compound, space group, functional, result
CaAlO(BO₃), "Ccc2, no. 37", r2SCAN, electric field gradient V_zz at Ca -2.91 ×10²¹ V/m²; electric field gradient asymmetry η at the calcium nucleus 0.98; Ca quadrupolar coupling constant C_Q (absolute value) 2.87 MHz; maximum calcium nuclear quadrupole resonance (NQR) frequency 0.552 MHz; electric field gradient V_zz at Al -1.63 ×10²¹ V/m²; electric field gradient asymmetry η at the aluminum nucleus 0.47
Zn₂NiAsO₆, "C2/c, no. 15", r2SCAN+U, electric field gradient V_zz at Zn -2.91 ×10²¹ V/m²; electric field gradient asymmetry η at the zinc nucleus 0.31; Zn quadrupolar coupling constant C_Q (absolute value) 8.57 MHz; maximum zinc nuclear quadrupole resonance (NQR) frequency 2.52 MHz; electric field gradient V_zz at Ni -3.96 ×10²¹ V/m²; electric field gradient asymmetry η at the nickel nucleus 0.13
Mg₂InSn₃, "Cmmm, no. 65", r2SCAN, electric field gradient V_zz at Mg 0.41 ×10²¹ V/m²; electric field gradient asymmetry η at the magnesium nucleus 0.11; Mg quadrupolar coupling constant C_Q (absolute value) 1.97 MHz; maximum magnesium nuclear quadrupole resonance (NQR) frequency 0.590 MHz; electric field gradient V_zz at In 6.22 ×10²¹ V/m²; electric field gradient asymmetry η at the indium nucleus 0.65
CdPtSbO₆, "P3̄1c, no. 163", r2SCAN, electric field gradient V_zz at Cd -1.27 ×10²¹ V/m²; electric field gradient asymmetry η at the cadmium nucleus 0.00; electric field gradient V_zz at Sb 7.69 ×10²¹ V/m²; electric field gradient asymmetry η at the antimony nucleus 0.00; Sb quadrupolar coupling constant C_Q (absolute value) 101 MHz; maximum antimony nuclear quadrupole resonance (NQR) frequency 30.3 MHz
LaYMg₂Ni₈, "R3m, no. 160", r2SCAN, electric field gradient V_zz at La -0.01 ×10²¹ V/m²; electric field gradient V_zz at Y -0.05 ×10²¹ V/m²; electric field gradient asymmetry η at the yttrium nucleus 0.00
Mg₁₄NiBi, "P6̄m2, no. 187", r2SCAN, electric field gradient V_zz at Ni 0.80 ×10²¹ V/m²; electric field gradient asymmetry η at the nickel nucleus 0.00; Ni quadrupolar coupling constant C_Q (absolute value) 3.14 MHz; maximum nickel nuclear quadrupole resonance (NQR) frequency 1.57 MHz; electric field gradient V_zz at Bi 12.3 ×10²¹ V/m²; electric field gradient asymmetry η at the bismuth nucleus 0.00
CuCo₄AlSe₈, "F4̄3m, no. 216", r2SCAN, electric field gradient V_zz at Cu 0.00 ×10²¹ V/m²; electric field gradient V_zz at Co -2.82 ×10²¹ V/m²; electric field gradient asymmetry η at the cobalt nucleus 0.00; Co quadrupolar coupling constant C_Q (absolute value) 28.7 MHz; maximum cobalt nuclear quadrupole resonance (NQR) frequency 6.14 MHz; electric field gradient V_zz at Al 0.00 ×10²¹ V/m²
NaMnS₂, "Pmn2₁, no. 31", r2SCAN, electric field gradient V_zz at Na 0.50 ×10²¹ V/m²; electric field gradient asymmetry η at the sodium nucleus 0.17; Na quadrupolar coupling constant C_Q (absolute value) 1.25 MHz; maximum sodium nuclear quadrupole resonance (NQR) frequency 0.629 MHz; electric field gradient V_zz at Mn 1.23 ×10²¹ V/m²; electric field gradient asymmetry η at the manganese nucleus 0.69